Computed values

When LaMoBO₆ (P2₁) is calculated with r2SCAN+rVV10, the formation energy per atom is -2.76 eV/atom.